According to r²SCAN, the (111) surface of Mo2BC in Cmcm has a work function φ of 4.46 eV.

At the r²SCAN level, the (310) surface of CuAl2-type Ta2Ni in I4/mcm (no spin) shows a work function φ of 4.16 eV.

At the r²SCAN level, Hf₄CuN₂(1 3 0) in Cmcm shows a work function φ of 3.70 eV.

At the r²SCAN level, the (110) surface of ScRh3 in Pm-3m shows a work function φ of 4.21 eV.

According to r²SCAN, the (123) surface of Cu8AlSi2 in Immm has a work function φ of 4.82 eV.

At the r²SCAN level, the (112) surface of TiCuGe in Pnma shows a work function φ of 4.55 eV.

According to r²SCAN, Zr₂SbP(10-10) in P6₃/mmc has a work function φ of 4.20 eV.

At the r²SCAN level, HfTi₅C₃(1 1 -1) in C2/m shows a work function φ of 4.48 eV.